Calculated properties

K2CuP (space group No. 63); DFT (LDA); volume 24 Å³ per atom
L21 ScNi2Al; DFT-PBEsol; elastic constant C44 78.88 GPa; Poisson's ratio (Hill average) 0.308; longitudinal speed of sound in a polycrystal 6.245 km/s; transverse speed of sound in a polycrystal 3.290 km/s; elastic Debye temperature 461.1 K
zinc-blende CdTe (space group F-43m), +1.2% biaxial strain in the (001) plane; DFT-PBEsol; bulk modulus 40 GPa [experimental value: unstrained CdTe (F-43m): bulk modulus = 42.1 GPa]
GaAlN2 (space group No. 166); PBEsol on HSE06 bands+SOC; electron mobility at 300 K (mean over directions) 544.7 cm²/(V s); electron mobility at 300 K (in the basal plane) 516.4 cm²/(V s); electron mobility at 300 K (along c) 601.2 cm²/(V s); electron mobility at 300 K (in the strained plane, on average) 558.8 cm²/(V s); electron mobility at 300 K (normal to the strained plane) 516.4 cm²/(V s); hole mobility at 300 K (mean over directions) 42.10 cm²/(V s) [experimental value: Al0.5Ga0.5N (alloy, P63mc): electron mobility = 74 cm²/(V s) (film, 4.4e+18 carriers per cm³, n-type, Si-In co-doped); Al0.5Ga0.5N (alloy, wurtzite, P63mc): hole mobility = 2.7 cm²/(V s) (film, 2.2e+17 carriers per cm³, p-type, Mg-doped, on AlN/sapphire template)]
Zn2SSe (space group No. 156), +1.6% biaxial (0001) strain at constant perpendicular cell length; DFT-PBEsol; calculated band gap 1.4 eV
PtCu3 (space group No. 221), +1.5% biaxial (111) strain at constant perpendicular cell length; DFT-PBEsol; calculated band gap 0.0 eV [experimental value: unstrained PtCu3 (ordered L1_2, Pm-3m): band gap = 0 eV (metallic, no gap)]
NiAs-type TiAs (space group No. 194); DFT (LDA) (remark: without LO-TO splitting); highest zone-center phonon frequency 291 cm⁻¹
W3Ag (space group Pm-3m); WC; density of states within about 0.2 eV of the Fermi level 0.544 states/eV per atom; mean Fermi velocity 6.350 10⁵ m/s